First-principles data

## Si(001)/SiO$_2$ interface, Si dangling bond (backed by three Si, a model of the Pb1 centre) with added Br near the interface, 0.7 Å deep in Si, measured from interface 2
HISS results
remark: one site in one model; the site was built around H, so may be tight; a lower structure may be missing; not checked against measurements
E$_b$(Br) at constant q = 0 (vs. free Br atom, E$_b$ > 0 means bound): 2.90 eV
dissociation energy to release a free Br atom with the Fermi level at the VBM of Si (positive if bound): 2.90 eV
bromine binding energy referenced to the free atom for a Fermi level in the middle of the silicon band gap (positive when bound): 2.90 eV
binding energy E$_b$ with respect to a free Br atom (E$_F$ at the Si CBM, E$_b$ > 0 if bound): 2.78 eV